DFT results

1. wurtzite GaN [#186], vacancy–silicon defect pair (v(Ga)–Si(Ga)), charge +1, spin 3/2, about C1 symmetry, nucleus: Ga with 4 N at 1.93 to 1.94 Å, 1.94 Å from the atom with the most spin: DFT-HSE06 (remark: a state with opposed spins is lower; the ground state is unsure; the isotropic part lacks core polarization) smallest-magnitude principal value of the ⁶⁹Ga hyperfine tensor -30.4 MHz, ⁶⁹Ga A-tensor eigenvalue of intermediate magnitude -33.1 MHz, principal value of A(⁶⁹Ga) with the greatest magnitude -34.0 MHz
2. beta-Ga2O3 [C2/m], interstitial N, charge 0, spin 1/2, about C1 symmetry, nucleus: Ga with 6 O at 1.90 to 2.07 Å, 2.72 Å from the atom with the most spin: DFT-HSE06 (remark: the isotropic part lacks core polarization) smallest-magnitude principal value of the ⁶⁹Ga hyperfine tensor 117 MHz, ⁶⁹Ga A-tensor eigenvalue of intermediate magnitude 117 MHz, principal value of A(⁶⁹Ga) with the greatest magnitude 139 MHz
3. monoclinic InGaZnO4 [#10], vacancy–aluminum defect pair (v(Ga)–Al(Ga)), Ga and Zn ordered in rows, charge -2, spin 1/2, about Cs symmetry, nucleus: Ga with 4 O at 1.80 to 1.94 Å, 4.09 Å from the atom with the most spin, mean of 2 alike: DFT-HSE06 (remark: the isotropic part lacks core polarization) smallest-magnitude principal value of the ⁶⁹Ga hyperfine tensor -2.20 MHz, ⁶⁹Ga A-tensor eigenvalue of intermediate magnitude -2.63 MHz, principal value of A(⁶⁹Ga) with the greatest magnitude -2.96 MHz
4. zinc blende GaAs [#216], hydrogen–vacancy defect pair (H(i)–v(As)), charge -1, spin 1/2, about C1 symmetry, nucleus: Ga with 3 As at 2.48 to 2.50 Å and 1 H at 2.56 Å, with the most spin: DFT-HSE06 (remark: this charge is never the stable one; the isotropic part lacks core polarization) smallest-magnitude principal value of the ⁶⁹Ga hyperfine tensor 2213 MHz, ⁶⁹Ga A-tensor eigenvalue of intermediate magnitude 2218 MHz, principal value of A(⁶⁹Ga) with the greatest magnitude 2424 MHz